GeV$_2$O$_6$ in #2, (010) face
functional: r2SCAN
specific surface energy: 0.5 J m⁻²

thallium pentasulfide in #19
functional: r2SCAN+rVV10
ρ$_{calc}$: 5.25 g/cm^3
energy above the lowest-energy combination of other phases: -14 meV per atom
E$_{coh}$: 3.05 eV per atom
observed: density 5.18 g/cm³ (single crystal, directly measured density)

Ga3AlO6 in P-1, interstitial Si
functional: the study of a defect (r2SCAN, against HSE06's band edges)
energy of formation of the defect with the Fermi energy at the gap centre, in the growth limit that favours it: 1.90 eV
energy to form the interstitial from its elemental reservoir at a mid-gap Fermi level: -0.50 eV

Tm$_2$Ir$_2$Cu in #71, (112) face
functional: r2SCAN
work function φ: 3.8 eV

Ca8In15AsO32 in R-3m, no spin
functional: r2SCANh
heat of formation: -2.2 eV per atom

cubic ErPd3S4 in Pm-3n, (211) surface plane
functional: RPBE
energy of hydrogen adsorption with the revised Perdew–Burke–Ernzerhof (RPBE) functional: 0.11 eV

CaMg$_3$Cu in #62, (001) face
functional: r2SCAN
work function φ: 2.8 eV

Cu$_8$Si in #139, N interstitial defect (N$_\text{i}$)
functional: r2SCAN
binding energy of an extra nitrogen atom to the host lattice: -1.39 eV
ΔV on adding one N atom: 9.6 Å^3
difference in total cell magnetic moment (with minus without one interstitial N atom): 0.00 Bohr magnetons

dysprosium arsenate in #141, start: r²SCAN
functional: G₀W₀@r2SCAN
remark: 4f levels left out
minimum direct band gap E$_g$ (G0W0 on r2SCAN): 7.16 eV
offset of the smallest direct gap above the band gap in G0W0 starting from r2SCAN: 0.00 eV

monoclinic vanadium(III) oxide
functional: r2SCAN+U+rVV10
remark: the magnetic order is undecided
magnetic moment per atom: 0.0 Bohr magnetons per atom

ScTaN$_2$ in #194, Zn interstitial defect (Zn$_\text{i}$)
functional: r2SCAN
remark: with one N atom pushed out of its site, with the framework broken
binding energy of an extra zinc atom to the host lattice: -9.92 eV

Ba2MoO5 in Pnma
functional: G₀W₀@r2SCAN
calculated QP gap at the G0W0 level: 3.85 eV

scheelite-type sodium perrhenate
functional: r2SCAN
mean atomic volume: 14 A^3/atom

Ba$_2$Ga$_3$Ge in #25
functional: r2SCAN+rVV10
G-modulus: 38 GPa
Young's modulus (Y): 89 GPa

Ga$_7$BN$_8$ in #8
functional: DD-r2SCANH with spin-orbit coupling
calculated energy gap: 3.9 eV

Ca$_{16}$RuSi$_7$O$_{32}$ in #1
functional: r2SCAN
magnetic moment per atom: 0.0 Bohr magnetons per atom